r2SCAN predicts that Cu2ZnSiS4 in Pmn21 has a density ρ of 4.04 g/cc, an E_compound − E_competing phases of -15 meV per atom and an E_coh of 3.89 eV/atom. In the lab, it shows a density of 3.964 g/cm³ (orthorhombic, calculated from X-ray cell). r2SCAN gives intermetallic Mg2Rh3Zn in #65 a density ρ of 8.24 g/cc, an E_compound − E_competing phases of 0 meV per atom, an E_coh of 4.00 eV/atom and a density of states at the Fermi level of 0.48 per eV per atom. r²SCAN+rVV10 gives iron aluminum germanide (Fe3Al2Ge) in #164 (spin-paired calculation) a density ρ of 7.19 g/cc, an E_coh of 4.42 eV/atom and a density of states at the Fermi level of 1.024 per eV per atom. r2SCAN predicts that Sr3Au4Ga4 in Immm has a density ρ of 8.47 g/cc, an E_compound − E_competing phases of 8 meV per atom, an E_coh of 3.45 eV/atom and a density of states at the Fermi level of 0.51 per eV per atom. r2SCAN gives platinum germanide (PtGe4) in #68 a density ρ of 9.07 g/cc, an E_compound − E_competing phases of 163 meV per atom, an E_coh of 4.28 eV/atom and a density of states at the Fermi level of 0.16 per eV per atom. r2SCAN gives intermetallic LiAl31 in #221 a density ρ of 2.73 g/cc, an E_compound − E_competing phases of 5 meV per atom and a density of states at the Fermi level of 0.41 per eV per atom. r2SCAN gives barium lutetium oxide (Ba3Lu2O7) in #139 a density ρ of 7.24 g/cc, an E_compound − E_competing phases of 71 meV per atom, an E_coh of 5.89 eV/atom and a density of states at the Fermi level of 0.33 per eV per atom. r2SCAN gives brannerite-type ZnV2O6 in C2/m a density ρ of 4.36 g/cc, an E_compound − E_competing phases of 4 meV per atom and an E_coh of 5.43 eV/atom. Measurements on ZnV2O6 (C2) find a density of 4.38 g/cm³ (single crystal, X-ray density). r²SCAN+rVV10 predicts that gadolinium bismuth chromium oxide (GdBiCr2O8) in #119 has a density ρ of 6.04 g/cc, an E_compound − E_competing phases of 38 meV per atom and an E_coh of 5.37 eV/atom. r²SCAN+rVV10 gives LiSiB in #216 a density ρ of 2.45 g/cc, an E_compound − E_competing phases of 30 meV per atom and an E_coh of 4.43 eV/atom. r2SCAN gives Ti3Al3C5 in P63/mmc a density ρ of 4.04 g/cc, an E_compound − E_competing phases of 35 meV per atom, an E_coh of 6.31 eV/atom and a density of states at the Fermi level of 0.11 per eV per atom. r2SCAN predicts that barium chromium nitride (Ba2CrN3) in #64 has a density ρ of 5.68 g/cc, an E_compound − E_competing phases of 44 meV per atom, an E_coh of 4.66 eV/atom and a density of states at the Fermi level of 0.14 per eV per atom. r2SCAN predicts that intermetallic BaMg2Bi2 in #164 has a density ρ of 5.86 g/cc, an E_compound − E_competing phases of -101 meV per atom and an E_coh of 2.80 eV/atom. Experimentally, it has a density of 5.95 g/cm³ (Al2CaSi2 type, X-ray density). r2SCAN gives magnesium tin oxide (MgSnO3) in #63 a density ρ of 5.88 g/cc, an E_compound − E_competing phases of 158 meV per atom and an E_coh of 4.84 eV/atom. r2SCAN gives RuAsTe in #14 a density ρ of 8.44 g/cc, an E_compound − E_competing phases of -51 meV per atom and an E_coh of 4.28 eV/atom. Measurements on it find a density of 8.58 g/cm³ (arsenopyrite type, 298 K, X-ray density). r²SCAN+rVV10 gives copper manganese indium selenide (CuMnInSe3) in #8 a density ρ of 5.34 g/cc, an E_compound − E_competing phases of 24 meV per atom and an E_coh of 3.69 eV/atom. r²SCANh gives lead hafnium titanium oxide (Pb16HfTi7O32) in #8 (spin-paired calculation) a density ρ of 7.17 g/cc. r²SCAN+rVV10 gives Sc5SiTe5 in #12 a density ρ of 5.13 g/cc, an E_compound − E_competing phases of 34 meV per atom, an E_coh of 4.78 eV/atom and a density of states at the Fermi level of 0.27 per eV per atom. r²SCAN+U+rVV10 predicts that lithium manganese iodide (LiMnI3) in #148 has a density ρ of 4.73 g/cc and an E_compound − E_competing phases of 30 meV per atom. r²SCAN+rVV10 predicts that LiAlTe2 in I-42d has a density ρ of 4.03 g/cc, an E_compound − E_competing phases of -56 meV per atom and an E_coh of 3.41 eV/atom. r²SCAN+rVV10 gives Cd(H2PO3)2·H2O in #2 a density ρ of 3.00 g/cc, an E_compound − E_competing phases of 9 meV per atom and an E_coh of 4.11 eV/atom. r2SCAN predicts that intermetallic Hf2Sn in #140 has a density ρ of 11.92 g/cc, an E_coh of 5.66 eV/atom and a density of states at the Fermi level of 0.36 per eV per atom. r²SCAN+rVV10 gives intermetallic NiAuIn2 in #164 a density ρ of 10.41 g/cc, an E_compound − E_competing phases of 34 meV per atom, an E_coh of 3.71 eV/atom and a density of states at the Fermi level of 0.39 per eV per atom. r2SCAN predicts that nickel tin boride (Ni20Sn3B6) in #225 has a density ρ of 8.95 g/cc, an E_compound − E_competing phases of 11 meV per atom, an E_coh of 5.08 eV/atom and a density of states at the Fermi level of 0.65 per eV per atom.